Computed values

Formula  Space group  Case  Theory  Result
YNi4Sn  F-43m  double counting: fixed, kelvin: 600  PBEsol+DMFT at 600 K with a fixed double counting, paramagnetic  paramagnetic DMFT band gap 0.0 eV; DMFT quasiparticle mass enhancement m*/mb 1.5; Sommerfeld coefficient γ per formula unit from DMFT 19.7 mJ/(mol K²); largest PM-state long-lived site magnetic moment along one axis calculated with DMFT 0.1 Bohr magnetons; largest DMFT instantaneous local moment m_inst along the spin quantisation axis 1.01 Bohr magnetons
monoclinic MnH2F3(HF2)  No. 5  -  r²SCAN+U+rVV10  E_form -2.0 eV per atom
rhombohedral RbAg2LuF6  No. 146  -  PBE0  computed direct band gap 4.98 eV; density 5.52 g cm⁻³
monoclinic NiNb4C2S4  No. 10  -  DFT-r2SCAN  computed band-gap energy 0.0 eV
orthorhombic Sr2C6(CO3)I2  No. 38  -  r²SCAN+rVV10  E_form -1.2 eV per atom
trigonal YZnAlSi2  No. 156  -  DFT-r2SCAN  density 3.98 g cm⁻³; atomization energy per atom 4.12 eV per atom; electronic DOS g(EF) 0.18 per eV per atom
monoclinic Hg2TeI  No. 15  -  r²SCAN+rVV10  mean atomic volume 35 Å³/atom
Mg3ZnTe4  P-43m  -  HSEsol  computed direct band gap 2.74 eV; computed band gap including spin-orbit coupling 2.45 eV; density 4.24 g cm⁻³; formation energy with respect to competing phases 13 meV/atom
trigonal Y2SiI2  No. 164  -  r²SCAN+rVV10  mean atomic volume 32 Å³/atom
monoclinic NaV2WO8  No. 3  -  r²SCAN+U  mean atomic volume 12 Å³/atom
trigonal Zn3MnO4  No. 156  -  r²SCAN+U+rVV10  E_form -1.7 eV per atom
CsTl4F5  C2/m  -  DFT-r2SCAN  computed direct band gap 3.57 eV